Computed values

Si, Cr–Au complex (Crᵢ–Au_{Si}), net charge -1, S = 2 spin state, roughly Cs-symmetric by DFT-HSE06 (remark: sensitive to the k-mesh) -> net spin on all the Au atoms -0.10 electrons, net spin on all the Cr atoms 3.79 electrons, net spin on all the Si atoms 0.31 electrons